compound	system	method	result
gaseous TeI2⁻	doublet, anion of: tellurium diiodide	ωB97X-D3(BJ)	Hirshfeld charge of the tellurium atom -0.16 e; partial charge per I atom (Hirshfeld) -0.42 e; spin population (Hirshfeld) of the tellurium atom 0.69; Hirshfeld spin on each I 0.15
gaseous TeHCl⁺	doublet, cation of: chlorohydridotellurium	ωB97X-D3(BJ)	Hirshfeld charge of the tellurium atom 0.80 e; Hirshfeld charge of the hydrogen atom 0.09 e; Hirshfeld charge of the chlorine atom 0.11 e; spin population (Hirshfeld) of the tellurium atom 0.83; spin population (Hirshfeld) of the hydrogen atom 0.01; spin population (Hirshfeld) of the chlorine atom 0.16
gaseous TeMeBr⁻	doublet, anion of: bromo(methyl)tellurium	ωB97X-D3(BJ)	Hirshfeld charge of the tellurium atom -0.25 e; methyl ligand Hirshfeld charge q(Me) -0.15 e; Hirshfeld charge of the bromine atom -0.60 e; spin population (Hirshfeld) of the tellurium atom 0.71; Hirshfeld spin population on the methyl ligand 0.03; spin population (Hirshfeld) of the bromine atom 0.26
gaseous TeH⁻	singlet, anion of: tellurium monohydride	ωB97X-D3(BJ)	Hirshfeld charge of the tellurium atom -0.92 e; Hirshfeld charge of the hydrogen atom -0.08 e